Computed values

1. lithium indium diphosphate in P21, Na-on-Li substitution, 1 in 6: r²SCAN (remark: doubtful: the cell isn't fully relaxed) calculated width of the largest electronic gap close to EF 4.980 eV, calculated HOMO-LUMO gap 4.980 eV
2. IrNi4Zn5 in P4/mmm: PET-OMat-S (machine-learned potential) bulk modulus 158 GPa
3. SnMoO4 in I41md, (110) surface, 4.7 Å film: GGA-PBEsol (remark: not the ground state) specific surface energy 0.23 J m-2
4. Na9TaV2Te12 in P3m1: B1WC (remark: doubtful: it includes the strain energy of another functional's geometry) excess enthalpy over a mechanical mixture of I-43m Na3VTe4 and I-43m Na3TaTe4 0.986 meV atom⁻¹
5. HfZrSn in P-62m, (10-10) surface plane, 13.3 Å film: r²SCAN density of states within about 0.2 eV of the Fermi energy 0.778 states/eV per atom
6. K4InBr2Cl3 in C2/m: r2SCAN+D3(BJ) harmonic mean of the directional hole effective masses 1.072 mₑ
7. MnFePt6Ni in Fmm2: r²SCAN formation enthalpy -0.35 eV/atom
8. ordered PdTeSe0.5S0.5 in P3m1, two-dimensional structure, 2 layers: r²SCAN density of states within about 0.2 eV of the Fermi energy 0.410 states/eV per atom